First-principles data

NaCd2AlS4 in I-42m, on the lattice of NaMg2AlS4
functional: MACE-MPA-0 (machine-learned potential)
remark: without LO-TO splitting
highest Γ-point phonon frequency: 457 cm-1

ScIrCu in Cmcm
functional: GGA-PBEsol
remark: without LO-TO splitting
highest Γ-point phonon frequency: 264 cm-1